First-principles data

formula, space group, theory, result
La8GeBi3Te4, R-3m, r2SCAN+rVV10, resistivity times mean free path along worst axis 26.7 ×10⁻¹⁶ Ω m²
ZnZrBaAs3, P21/m, r2SCAN+rVV10, resistivity times mean free path along worst axis 106 ×10⁻¹⁶ Ω m²
IrTiY, P4/nmm, r2SCAN meta-GGA, resistivity times mean free path along worst axis 14.3 ×10⁻¹⁶ Ω m²
Zr3Co2, C2/m, r2SCAN meta-GGA, resistivity times mean free path along worst axis 31.5 ×10⁻¹⁶ Ω m²; spin polarisation of current 12 %
Sc3TiNi4, P4/mmm, r2SCAN meta-GGA, resistivity times mean free path along worst axis 23.4 ×10⁻¹⁶ Ω m²
BaSr5Ga4, C2/m, r2SCAN meta-GGA, resistivity times mean free path along worst axis 53.5 ×10⁻¹⁶ Ω m²; spin polarisation of current -2 %
AlAg3La6, P21/m, r2SCAN meta-GGA, resistivity times mean free path along worst axis 47.6 ×10⁻¹⁶ Ω m²
In2Au3Sr2, Cmcm, r2SCAN meta-GGA, resistivity times mean free path along worst axis 31.5 ×10⁻¹⁶ Ω m²
CrMn2Tl3S6, C2/m, r2SCAN meta-GGA, resistivity times mean free path along worst axis 58.8 ×10⁻¹⁶ Ω m²; spin polarisation of current 99 %
NiHfP2, P4/nmm, r2SCAN meta-GGA, resistivity times mean free path along worst axis 45.5 ×10⁻¹⁶ Ω m²
AuIrHf4, P4/mmm, r2SCAN meta-GGA, resistivity times mean free path along worst axis 37.9 ×10⁻¹⁶ Ω m²
manganese aluminum, Pnma, r2SCAN meta-GGA, resistivity times mean free path along worst axis 19.4 ×10⁻¹⁶ Ω m²; spin polarisation of current 61 %
Sc4Pd2InGa, R-3m, r2SCAN meta-GGA, resistivity times mean free path along worst axis 12.0 ×10⁻¹⁶ Ω m²
Zn3Au2CuSc3, P-62m, r2SCAN meta-GGA, resistivity times mean free path along worst axis 17.1 ×10⁻¹⁶ Ω m²
CuNb4C2S4, P3m1, r2SCAN+rVV10, resistivity times mean free path along worst axis 387 ×10⁻¹⁶ Ω m²
ZnTa5, P4/mmm, r2SCAN meta-GGA, resistivity times mean free path along worst axis 24.3 ×10⁻¹⁶ Ω m²